Simulation summary

DFT-r2SCAN run on Ti5Ga4 (space group P63/mcm) finished: maximum ρλ over the transport axes = 32.9 ×10⁻¹⁶ Ω m², charge-current spin polarization Pj = -3 %
r2SCAN+rVV10 run on La4IrTeSe2 (space group P2/m) finished: maximum ρλ over the transport axes = 50.3 ×10⁻¹⁶ Ω m²
DFT-r2SCAN run on Ta2Te (space group C2/m) finished: maximum ρλ over the transport axes = 39.2 ×10⁻¹⁶ Ω m²
DFT-r2SCAN run on DyMnGe (space group Pnma) finished: maximum ρλ over the transport axes = 28.4 ×10⁻¹⁶ Ω m²
DFT-r2SCAN run on CaZrPt (space group P4/nmm) finished: maximum ρλ over the transport axes = 54.7 ×10⁻¹⁶ Ω m²
DFT-r2SCAN run on PdV3S6 (space group P-1) finished: maximum ρλ over the transport axes = 109 ×10⁻¹⁶ Ω m²
DFT-r2SCAN run on MgCrNi6 (space group P4/mmm) finished: maximum ρλ over the transport axes = 26.2 ×10⁻¹⁶ Ω m², charge-current spin polarization Pj = 0.0 %
DFT-r2SCAN run on Hf5Co4 (space group C2/m) finished: maximum ρλ over the transport axes = 20.7 ×10⁻¹⁶ Ω m²
DFT-r2SCAN run on D019 Fe3Ga finished: maximum ρλ over the transport axes = 16.5 ×10⁻¹⁶ Ω m², charge-current spin polarization Pj = 70 %
DFT-r2SCAN run on BaPdIn (space group Pbcm) finished: maximum ρλ over the transport axes = 94.8 ×10⁻¹⁶ Ω m²
DFT-r2SCAN run on Sc3CuZn (space group Cmcm) finished: maximum ρλ over the transport axes = 146 ×10⁻¹⁶ Ω m²
DFT-r2SCAN run on Ca2CrAl3 (space group P63/mmc) finished: maximum ρλ over the transport axes = 218 ×10⁻¹⁶ Ω m²